{"formula": "the gas-phase reaction LaCl2(NEtMe) → LaCl2 + NEtMe", "xc": "a collision-limit estimate on PBE0-D3(BJ)", "remark": "not checked against measurements", "log10 k_∞ (s⁻¹), upper bound, 200 °C": -20.2, "log10 k_∞ (s⁻¹), upper bound, 300 °C": -13.3, "log10 k_∞ (s⁻¹), upper bound, 400 °C": -8.4}
{"formula": "α-quartz SiO2", "sg": "P3221, #154", "case": "As_Si–Ge_Si complex, charge +1, atom: As with 4 O at 1.68 Å, part of the defect", "xc": "HSE06 ΔSCF on r2SCAN geometries", "remark": "such values missed their lab check", "As 3d core-level shift with respect to As_Si in the +1 charge state [eV]": -0.14}